Simulation summary

MnFeAl₂ (space group P4/mmm, no. 123), (110) facet, 6.1 Å thick by PBEsol => density of states within about 0.2 eV of the Fermi energy 1.126 states/eV per atom, electron spin polarization in an energy window around E_F -51.91 %, largest atomic spin magnetic moment 2.798 Bohr magnetons
hexagonal close-packed Ru, (0001) facet, 8.6 Å thick by LDA => density of states within about 0.2 eV of the Fermi energy 1.171 states/eV per atom
InAuPdSn (space group P3m1, no. 156), (11-20) facet, 6.3 Å thick by PBEsol => work function Φ 4.47 eV
W₂MoTe₄Se₂, 2D sheet by WC => effective mass of electrons 0.42 m_e
TaPtSe₄ (space group P-3m1, no. 164), neutral Taᵢ, 24-atom host supercell by optB88-vdW => density of states within about 0.4 eV of the Fermi energy 0.448 states/eV per atom
BiInI₂Br₄ (space group P1, no. 1) by rVV10 => V/N 36.2 Å³ per atom
InScO₃ (space group C2/m, no. 12), (001) facet, 6.6 Å thick by optB88-vdW => electron affinity 4.21 eV
SnGeS₂Se₂ (space group Pm, no. 6), 2D sheet, number of layers: 1 by PBE+D3(BJ) (remark: doubtful) => ionization potential 5.76 eV
AuCu₃Sn₄ (space group C2/m, no. 12), (010) facet, 6.4 Å thick by LDA => density of states within about 0.2 eV of the Fermi energy 0.524 states/eV per atom
In₆TeSe₃S₂, Bi_S in a sheet, on 1 of 6 sublattice sites by r2SCAN+D3(BJ) (remark: doubtful) => electron affinity 5.70 eV
In₃NPAs (space group Cm, no. 8) by PBE => V/N 23.4 Å³ per atom
Sr₃CrN₃ (space group P6₃/m, no. 176), (0001) facet, 13.1 Å thick by PBEsol (remark: doubtful) => work function Φ 2.56 eV
NbMoGe2Si2 (space group Pm), In substituting for Ge (next to 1 Ge, 4 Mo, 1 Nb and 4 Si), 25% In by PBE => unit cell dimension a 6.449 angstrom, b-axis length 3.447 angstrom, lattice parameter c 8.842 angstrom, average nearest-neighbor distance at the 10-coordinate dopant site 2.909 angstrom, change in cell volume per atom 3.983 %
zinc blende SiC by LAK (remark: doubtful: it includes the strain energy of another functional's geometry) => heat of formation -0.30 eV/atom [observed: formation enthalpy = -62.7 kJ/mol (3C, 298 K)]
SnSb₂Te₄ (space group C2/m, no. 12) by r²SCAN (remark: doubtful: the cells may differ in a second way, such as a distortion that only some of them made, so their differences needn't come from the stated change) => density of states within about 0.4 eV of the Fermi energy 0.344 states/eV per atom
Ge₃SSeTe (space group Cm, no. 8), (010) facet, 5.9 Å thick by LDA => computed band-gap energy 0.59 eV